First-principles data

Calculations on the surface dissociation step CH3NCH2* + * → CH3NCH* + H* on Al/Ru-terminated RuAl(110) with optB88-vdW//rev-vdW-DF2 (remark: the same calculation in rev-vdW-DF2 missed its lab check) yield an activation energy from the adsorbed reactant of 0.03 eV and a transition-state energy referenced to the vapor-phase reactant of -1.77 eV.
With r²SCAN+rVV10, we obtain for the band of the antisymmetric Si-N stretch of NH bonded to two Si (one mode per cell) at the reacting site after the step N-H* + MoF6 → N-MoF5* + HF on β-Si3N4(0001) with 6.0 NH2/nm² and 6.0 NH/nm² (cell covering 1.5 square nanometres) (remark: such values missed their lab check in r2SCAN+rVV10; other bonds also changed, which the equation doesn't show; the product may have lower forms; less sure, as it couples to atoms that were held) an ω_harm of 942 cm⁻¹.